Computed values

1. pristine (1̄11) facet of m-HfO₂, O atom (bonded to H and O; donating an H bond to O) of intact adsorbed H2O2, 0.76 nm⁻² coverage: PBEsol ΔSCF on r2SCAN+rVV10 geometries (remark: its lab check passed, but had no case like this; at best metastable, as a reacted form is lower; less sure, as electrons probably drifted into a level that the hole pulls down) O 1s binding energy (referenced to the vacuum level of the adsorbate-free surface, calibrated to one measured line) 538.11 eV, O 1s BE shift from the substrate signal 2.46 eV